compound & symmetry & case & method & remark & result \\
\hline
monoclinic hafnium oxide & - & N_O, on the O site with 3 Hf neighbours at a mean 2.08 Å, net spin 1 μB at charge 0 and 0 μB at charge -1, in a metastable form at charge -1 & DFT-r2SCAN & one charge is never the lowest (negative U); the host also self-traps holes; from an extrapolated curve; such barriers missed their lab check, and real ones can be far lower & classical activation energy for hole capture at charge -1, from the CC diagram 0.04 eV \\
β-silicon nitride & #176 & Os_Si, net spin 1 μB at charge +1 and 0 μB at charge 0 & HISS & from an extrapolated curve; such barriers missed their lab check, and real ones can be far lower & classical activation energy for hole capture at charge 0, from the CC diagram 0.49 eV \\